First-principles data

| Compound | Space group | Functional | ε_d of occupied Co states [eV] |
|---|---|---|---|
| CoLaB | P4/nmm, #129 | r2SCAN+rVV10 | -2.29 |